First-principles data

At the r2SCAN+rVV10 level, RbLiNpBr₆ (P3̄1c) shows an electron DOS effective mass of 18 m0, a conduction band effective density of states Nc at room temperature of 1.9e+21 per cm³, a ΔE to next CB (same spin) of 0.00 eV, a hole density-of-states effective mass of 20 m0, a valence band effective density of states Nv at room temperature of 2.2e+21 per cm³ and a VB1–VB2 splitting in the spin channel of the VBM of 0.00 eV.
At the r²SCAN level, Ca₂NiIr₃Sn₄ (P4̄m2) shows a computed energy band gap of 0.0 eV.